Ge(100)-(2×1), with one H on each dimer atom, reaction Ge-H* + SiH2Cl2 → Ge-SiH2Cl* + HCl (ligand exchange on a hydrogen-ended surface), 1.28 nm² cell | HSE06-D3(BJ)//r²SCAN+rVV10 (remark: not checked against measurements) | activation barrier (from the adsorbed state) 1.69 eV | transition-state energy (relative to the separated reactants) 1.25 eV | reverse barrier (from the adsorbed products) 1.19 eV | overall barrier (largest rise from any state to a later one, desorption included) 1.69 eV
AlCV2 [P63/mmc], Pt atom occupying a vanadium lattice site | RPBE on r²SCAN geometries (remark: not checked against measurements) | solution energy (against bulk Pt and bulk V) 1.72 eV
Zr_Zn-doped Zn2SnO4 (P4122) at 12.5% site fraction, 3.1×10²¹ Zr/cm³, uncharged dopants in a regular array, each next to 4 oxygen atoms, r2SCAN lattice as before doping, point symmetry 1 at the dopant, SOC ignored | DFT (r2SCAN) (remark: not checked against measurements; the host is distorted throughout the cell; another form is close in energy, and other methods may prefer it) | mean energy of the Zr d level in the conduction band (above the valence band edge) 5.59 eV | bottom of the Zr d level in the conduction band (above the valence band edge) 4.03 eV | top of the Zr d level in the conduction band (above the valence band edge) 8.51 eV | filling of the Zr d level in the conduction band 0.0 % | share on Zr of the Zr d level in the conduction band 44 %
interfacial diffusion of Zr along the Ti-terminated Ir(111)–TiN(111) coincidence boundary, 16:13 heterointerface supercell, azimuthal angle 13.9°, misfit strain of 0.8% and 0.8% accommodated in TiN | DFT (r2SCAN) (remark: this method missed its lab check; an idealized interface; metastable, as the host can rebuild around the defect) | migration barrier of the pair of substitutional Zr and a vacancy on Ir sites (along [-101]) 2.70 eV | migration barrier of the pair of substitutional Zr and a vacancy on Ir sites (along [1-21]) 2.70 eV
gas-phase dissociation MoCl2(NCMe)2 → MoCl(NCMe)2 + Cl, NCMe: acetonitrile | PBE0-D3(BJ)//ωB97X-D3(BJ) (remark: not checked against measurements) | bond dissociation energy at 0 K 2.90 eV
hexagonal La2O3 [P-3m1], Al on La's site next to Y on La's site, charge -1, spin 1/2, about Cs symmetry, nucleus: La with 7 O at 2.37 to 2.82 Å, 5.21 Å from the atom with the most spin | hybrid DFT (HSE06) (remark: the isotropic part lacks core polarization) | isotropic ¹³⁹La hyperfine coupling a -9.33 MHz | axial ¹³⁹La hyperfine coupling b (A∥ = a + 2b) 3.71 MHz
a-InGaZnO4 (6.9 OH/nm²), surface O atom (bonded to Zn and 2 Ga, and to Hf of the adsorbate; 0.6 Å below the adsorbate-free surface's top heavy atom) beside the adsorbed product of the step O-H* + O-Hf(NEtMe)3* → (O)2Hf(NEtMe)2* + HNEtMe (earlier: Hf(NEtMe)4 binds at O-H and loses NEtMe as HNEtMe), surface coverage 0.86 nm⁻² | PBEsol ΔSCF on r²SCAN+rVV10 geometries (remark: its lab check passed, but had no case like this; one small patch, and a learned potential made the glass; the surface is metastable, as it has a lower form; the product may have lower forms) | core-level O 1s binding energy (from the vacuum level of the adsorbate-free surface, calibrated to one measured line) 535.61 eV | core-level O 1s binding-energy shift (relative to the substrate's own line) 0.96 eV
luzonite Ga3AlAs4 [P-43m], Li on Al's site, an ordered alloy, with the pure elements as reservoirs | hybrid DFT (HSE06) (remark: not checked against measurements) | formation energy with Fermi level in mid gap 1.26 eV | most stable charge with Fermi level in mid gap -2 e | formation energy with Fermi level at valence band top (charge -2) 2.93 eV
ordered Hf0.5Zr0.5O2 [Pc], Y atom occupying a Hf lattice site neighboring a Sr atom occupying a Hf lattice site, polar orthorhombic phase, Hf and Zr in alternate (001) planes, charge 0, spin 1/2, about C1 symmetry, nucleus: Sr with 8 O at 2.34 to 2.86 Å, part of the defect, 2.45 Å from the atom with the most spin | PBEsol on HSE06 geometries (remark: a lower, rearranged state exists; the isotropic part lacks core polarization) | isotropic ⁸⁷Sr hyperfine coupling a 0.56 MHz | axial ⁸⁷Sr hyperfine coupling b (A∥ = a + 2b) -0.59 MHz
scission of the Si-N bond of Si(NH2)2F-NHSiH3 (a Si3N4 model cluster) by OH⁻ in aqueous solution, 6 additional explicit H₂O, etchant at 1 mol L⁻¹, associative reaction path | ωB97M-V/SMD//B3LYP-D4 (remark: this method missed its lab check) | electronic energy of the reactant complex relative to the separated reactants -34.1 kJ/mol | electronic energy of the first transition state relative to the separated reactants (Si-O forms and H transfer) -20.6 kJ/mol | electronic energy of the first intermediate relative to the separated reactants (adduct) -88.0 kJ/mol | electronic energy of the second transition state relative to the separated reactants (H transfer) -47.2 kJ/mol | electronic energy of the second intermediate relative to the separated reactants (adduct) -54.5 kJ/mol | electronic energy of the third transition state relative to the separated reactants (Si-N breaks and H transfer) -51.9 kJ/mol
Mo [Im-3m], Be diffusing by the vacancy mechanism, substituting for Mo, as a complex with a vacant Mo site | DFT (r2SCAN) (remark: this method missed its lab check on differences between solutes) | activation energy of diffusion with equilibrium vacancies 4.40 eV | activation energy of diffusion at a fixed vacancy concentration 1.29 eV
a-Ga-Zn-O (cation ratio Ga:Zn = 2:1), O atom (bonded to 3 Ga; to 2 Ga and 1 Zn without the defect; 1.76 Å from the defect) at an O vacancy (charge +2; the missing O was bonded to 3 Ga; nearest metals Ga at 1.9 Å, Ga at 1.9 Å, Ga at 2.1 Å, Ga at 3.2 Å and Zn at 3.5 Å) | DFT (r2SCAN) (remark: such values missed their lab check; a learned potential made the glass; includes a lasting rearrangement of the glass) | quadrupole coupling C_Q of ¹⁷O 5.29 MHz | field-gradient asymmetry η 0.39
Mo3Si [Pm-3n], Cr migration by the vacancy mechanism, on Mo's site, paired with a vacancy of Mo | DFT (r2SCAN) | Bader charge of Cr (at the transition state) 0.31 e | magnetic moment of Cr (at the transition state) 0 μB | relaxation volume (at the transition state) -6.7 Å³ | shortest Cr-Mo distance (at the transition state) 2.37 Å | shortest Cr-Si distance (at the transition state) 2.55 Å
pristine W(110), C atom (bonded to 3 H and N; one of 8 alike) of intact adsorbed Hf(NMe2)4, surface coverage 0.88 nm⁻² | PBEsol ΔSCF on r²SCAN+rVV10 geometries (remark: not checked against measurements; at best metastable, as a reacted form is lower; the hole is probably overscreened in this small cell; a charge-transfer final state, so the main line may lie higher) | core-level C 1s binding-energy shift (relative to C bonded to 3 H and N in gaseous Hf(NMe2)4, a mean over 8 such atoms, after adding the adsorbate-free surface's work function) 0.40 eV
hydroxylated α-cristobalite SiO2(101) (single silanols, 4.9 OH/nm²), reaction O-Ti(C5Me5)(OMe)2* + H2O → O-Ti(C5Me5)(OH)(OMe)* + MeOH (co-reactant's ligand exchange; following O-H* + Ti(C5Me5)(OMe)3 → O-Ti(C5Me5)(OMe)2* + MeOH; the grafted Ti is bonded to one O of the surface), 1.63 nm² surface cell | r²SCAN+rVV10 | Ti-O distance at the transition state (a bond that the reaction forms) 2.25 Å | H-O distance at the transition state (a bond that the reaction forms, shorter of two) 1.08 Å | H-O distance at the transition state (a bond that the reaction forms, longer of two) 1.37 Å | O-H distance at the transition state (a bond that the reaction breaks, shorter of two) 1.07 Å | O-H distance at the transition state (a bond that the reaction breaks, longer of two) 1.36 Å | Ti-O distance at the transition state (a bond that the reaction breaks) 2.08 Å
cubic diamond (C), substitutional S neighboring substitutional N, energetically preferred configuration in each charge state | hybrid DFT (HSE06) | transition level above valence band (+2/+1) 0.59 eV | pressure coefficient of the transition level's height above the valence band (+2/+1) 3 meV/GPa | pressure coefficient of the transition level's depth below the conduction band (+2/+1) 2 meV/GPa